r2SCAN+D3(BJ) predicts that TiSn₂S₃Se₃ in R3 (-1% uniaxial strain along [11-20]) has a total energy per atom referenced to zero strain of 0.783 meV/atom and a stress along the uniaxial loading direction (positive for tension) of -0.997 GPa.
MACE-MPA-0 (machine-learned potential) gives YPd5Al4 in P4/mmm (+0.75% uniaxial strain along [100]) a total energy per atom referenced to zero strain of 0.162 meV/atom and a stress along the uniaxial loading direction (positive for tension) of 0.439 GPa.
GGA-PBEsol gives BeHgZn2Se4 in R3m (+3% uniaxial strain along [0001]) a total energy per atom referenced to zero strain of 6.210 meV/atom and a stress along the uniaxial loading direction (positive for tension) of 3.067 GPa.
PET-OMAD-S (machine-learned potential) gives TiNiCu₂ in P2₁/m (+1% biaxial strain in the (001) plane) a total energy per atom referenced to zero strain of 2.011 meV/atom and a ⟨σ_∥⟩ (tension positive) of 2.606 GPa.
PET-OMat-S (machine-learned potential) predicts that CaSb in P6₃/mmc (+4.5% biaxial strain in the (0001) plane, other dimensions held) has a total energy per atom referenced to zero strain of 33.37 meV/atom and a ⟨σ_∥⟩ (tension positive) of 3.030 GPa.
GGA-PBEsol predicts that MgPd4O8 in R-3m (+2.4% shear strain between [11-20] and [1-100]) has a total energy per atom referenced to zero strain of -11.69 meV/atom and a shear stress σ_s of -2.782 GPa.
MACE-MPA-0 (machine-learned potential) predicts that Mo3RuCN in Imm2 (-0.5% uniaxial strain along [100]) has a total energy per atom referenced to zero strain of 0.285 meV/atom and a stress along the uniaxial loading direction (positive for tension) of -1.450 GPa.
GGA-PBEsol gives Sn₄S₆SeTe in R3m (+1.8% shear strain between [11-20] and [0001]) a total energy per atom referenced to zero strain of 0.609 meV/atom and a shear stress σ_s of 0.441 GPa.
rVV10 predicts that C10H8N6 in P21/c (+1.12% shear strain between [100] and [010]) has a total energy per atom referenced to zero strain of 0.030 meV/atom and a shear stress σ_s of 0.090 GPa.
r2SCAN-L predicts that PdPbI₆ in R-3m (+0.75% biaxial strain in the (0001) plane) has a total energy per atom referenced to zero strain of 0.143 meV/atom and a ⟨σ_∥⟩ (tension positive) of 0.110 GPa.
MACE-MPA-0 (machine-learned potential) predicts that niobium tetratelluride in P4/mcc (-1.5% biaxial strain in the (100) plane) has a total energy per atom referenced to zero strain of 3.758 meV/atom and a ⟨σ_∥⟩ (tension positive) of -1.400 GPa.
GFN1-xTB (tight binding) gives laitakarite (Bi₄Se₃) (+2% biaxial strain in the (10-10) plane, other dimensions held) a total energy per atom referenced to zero strain of 10.71 meV/atom and a ⟨σ_∥⟩ (tension positive) of 2.821 GPa.
PET-OMat-S (machine-learned potential) predicts that Pd₂₀AgAu₃ in I4/mmm (+0.8% uniaxial strain along [110]) has a total energy per atom referenced to zero strain of 0.168 meV/atom and a stress along the uniaxial loading direction (positive for tension) of 0.421 GPa.
N12 predicts that InGa₄N₂As₃ in R3m (+2.4% uniaxial strain along [11-20], other dimensions held) has a total energy per atom referenced to zero strain of 2.357 meV/atom and a stress along the uniaxial loading direction (positive for tension) of 2.003 GPa.
r2SCAN+D3(BJ) gives carbon disulfide in Pa-3 (+1.6% biaxial strain in the (001) plane) a total energy per atom referenced to zero strain of 0.258 meV/atom and a ⟨σ_∥⟩ (tension positive) of 0.144 GPa.
CHGNet 0.3.0 (machine-learned potential) gives FeGaO₄ in I4₁md (+0.8% biaxial strain in the (001) plane) a total energy per atom referenced to zero strain of 0.653 meV/atom and a ⟨σ_∥⟩ (tension positive) of 1.199 GPa.
r²SCAN gives CuV₃O₈ in C2/m (-0.5% biaxial strain in the (010) plane) (remark: doubtful) a total energy per atom referenced to zero strain of 12.50 meV/atom.
SevenNet-l3i5 (machine-learned potential) predicts that LaCoGe in P4/nmm (-2.25% biaxial strain in the (001) plane, other dimensions held) has a total energy per atom referenced to zero strain of 10.28 meV/atom and a ⟨σ_∥⟩ (tension positive) of -3.675 GPa.
MACE-MPA-0 (machine-learned potential) gives HfAu5Zn4 in P4/mmm (-1% biaxial strain in the (001) plane) a total energy per atom referenced to zero strain of 0.691 meV/atom and a ⟨σ_∥⟩ (tension positive) of -0.646 GPa.
HSE predicts that Ba₂HfZrF₁₂ in C222 (+1.5% biaxial strain in the (100) plane, other dimensions held) (remark: doubtful: two programs disagree under PBEsol) has a total energy per atom referenced to zero strain of 3.090 meV/atom.
MACE-MPA-0+D3(BJ) (machine-learned potential) predicts that Sc₂BiSbSe₆ in Cm (+1.5% shear strain between [001] and [010]) has a total energy per atom referenced to zero strain of 0.469 meV/atom and a shear stress σ_s of 0.400 GPa.
PET-OMat-S (machine-learned potential) gives HfNbCGe in P-3m1 (+2.4% biaxial strain in the (11-20) plane, other dimensions held) a total energy per atom referenced to zero strain of 21.80 meV/atom and a ⟨σ_∥⟩ (tension positive) of 8.830 GPa.
PET-MAD-S 1.6 (machine-learned potential) predicts that PbGe₃Si₁₄C₂ in Pm (+2% biaxial strain in the (100) plane, other dimensions held) has a total energy per atom referenced to zero strain of 10.38 meV/atom and a ⟨σ_∥⟩ (tension positive) of 4.004 GPa.
EAM (force field) gives Ti₅Co₄Ag in P4/mmm (+1% uniaxial strain along [110]) (remark: doubtful: it relaxed to a cell whose proportions differ from the given one's by over 8%) a total energy per atom referenced to zero strain of 0.273 meV/atom and a stress along the uniaxial loading direction (positive for tension) of 0.580 GPa.
DFT-LDA predicts that Cd₃HgSe₄ in Pm (-3.6% biaxial strain in the (100) plane, other dimensions held) has a total energy per atom referenced to zero strain of 30.24 meV/atom and a ⟨σ_∥⟩ (tension positive) of -5.230 GPa.
PET-OMAD-S (machine-learned potential) predicts that Sc₅Sb₄Se in I4/m (+0.75% uniaxial strain along [100]) has a total energy per atom referenced to zero strain of 0.465 meV/atom and a stress along the uniaxial loading direction (positive for tension) of 0.853 GPa.
GGA-PBEsol gives Ca₂Au₅Al₂ in P4/mmm (-1% biaxial strain in the (100) plane) a total energy per atom referenced to zero strain of 1.586 meV/atom and a ⟨σ_∥⟩ (tension positive) of -1.305 GPa.
rVV10 gives C13H6Cl2N3O2 in P21/c (-3% biaxial strain in the (001) plane) a total energy per atom referenced to zero strain of 1.627 meV/atom and a ⟨σ_∥⟩ (tension positive) of -0.784 GPa.
r²SCAN gives stannite Cu2ZnGeSe4 in I-42m (+2% biaxial strain in the (100) plane, other dimensions held) a total energy per atom referenced to zero strain of 7.617 meV/atom and a ⟨σ_∥⟩ (tension positive) of 2.677 GPa.
r²SCAN gives CsHgNO₃Cl₂ in P6₃/mmc (+1% biaxial strain in the (10-10) plane) a total energy per atom referenced to zero strain of 0.089 meV/atom and a ⟨σ_∥⟩ (tension positive) of 0.234 GPa.
MACE-MPA-0 (machine-learned potential) gives Mn₂CoGe in P4/mmm (-3% biaxial strain in the (001) plane) a total energy per atom referenced to zero strain of 9.832 meV/atom and a ⟨σ_∥⟩ (tension positive) of -4.198 GPa.
MEAM (force field) predicts that TiCo₈ in I4/mmm (-2.4% uniaxial strain along [001], other dimensions held) has a total energy per atom referenced to zero strain of 5.510 meV/atom and a stress along the uniaxial loading direction (positive for tension) of -6.627 GPa.